First-principles data

rearranged amorphous HfO$_2$ with F, recoil ejection of F from the surface, outward normal impulse on an outermost fluorine atom bound to 1 surface hafnium atom, recoil energy 7.929 eV, one trajectory in a 1.19 nm² simulation cell at 0 K by r2SCAN molecular dynamics (remark: the fragment may still share charge with the slab where its flight was stopped; a learned potential made the glass) => F rise (t = 6.23 fs) 0.54 Å, F rise (t = 13.47 fs) 1.07 Å, F rise (t = 20.51 fs) 1.51 Å, F rise (t = 30.24 fs) 2.04 Å, F rise (t = 41.34 fs) 2.58 Å, F rise (t = 51.42 fs) 3.03 Å